r2SCAN molecular dynamics gives one impact of a neutral 15 eV Ar atom on rearranged form of amorphous Si3N4 with F and NH (incident along the normal, aimed at a point 0.1 Å from the middle of the widest gap between the top atoms, on a line that passes 0.24 Å from H 1.7 Å below the top and 0.37 Å from N 2.5 Å below the top, slab at 0 K) (remark: not checked against measurements; the total energy wasn't well conserved; one trajectory, not a mean; a learned potential made the glass) a final translational energy E_f of scattered Ar of 1.66 eV and a scattered Ar energy normalized to its incident energy of 11.1 %.
r2SCAN molecular dynamics gives one impact of a neutral 25 eV Ar atom on fully CH3-terminated Si(111) surface (θ = 0°, impact point 0.1 Å from the uppermost Si atom, impact parameters 0.96 Å and 0.99 Å to two H atoms at +2.3 Å and +2.3 Å relative to the top, Ts = 0 K) (remark: not checked against measurements; one trajectory, not a mean) a final translational energy E_f of scattered Ar of 0.30 eV, a scattered Ar energy normalized to its incident energy of 1.2 %, a polar exit angle θf of scattered Ar, measured from the normal of 20 degrees and a θ_scat of reflected Ar (measured from the incident direction) of 160 degrees.
r2SCAN molecular dynamics gives one impact of a neutral 35 eV Ar atom on bare amorphous InGaZnO4 (incident along the normal, on a line that passes 0.86 Å from O 2.0 Å below the top and 1.02 Å from Zn 2.0 Å below the top, slab at 0 K) (remark: not checked against measurements; one trajectory, not a mean; a learned potential made the glass) a final translational energy E_f of scattered Ar of 0.91 eV, a scattered Ar energy normalized to its incident energy of 2.6 %, a polar exit angle θf of scattered Ar, measured from the normal of 31 degrees and a θ_scat of reflected Ar (measured from the incident direction) of 149 degrees.
r2SCAN molecular dynamics predicts that one impact of a neutral 25 eV Ar atom on α-quartz SiO2(0001) with 9.7 geminal silanol groups/nm², dosed with 2.8 HCl/nm² (θ = 0°, impact point 0.1 Å from the uppermost Si atom, impact parameters 1.83 Å and 1.46 Å to two H atoms at +1.2 Å and +0.7 Å relative to the top, Ts = 0 K) (remark: not checked against measurements; the total energy wasn't well conserved; one trajectory, not a mean) has a final translational energy E_f of scattered Ar of 1.18 eV and a scattered Ar energy normalized to its incident energy of 4.7 %.
r2SCAN molecular dynamics gives one impact of a neutral 25 eV Ar atom on monoclinic HfO2(-111) after chlorination, with terminal and bridging Cl densities of 2.3 and 6.9 per nm² (impact along the surface normal, aimed at 0.1 Å from the centre of the broadest gap between the top-lying atoms, b = 0.14 Å relative to O 0.6 Å below the top and b = 1.89 Å relative to Hf 0.1 Å below the top, slab at 0 K) (remark: not checked against measurements; the total energy wasn't well conserved; one trajectory, not a mean) a final translational energy E_f of scattered Ar of 2.24 eV and a scattered Ar energy normalized to its incident energy of 9.0 %.